formula  symmetry  case  functional  result
Sr2WAgO6  C2/m  neutral O vacancy (next to 1 W), 30-atom cell, from the pure elements  r²SCAN  E<sub>f</sub> 1.30 eV
CoNiAs  Pnma  (010) surface, 5.2 Å film  r²SCAN  surface energy σ 1.68 J/m2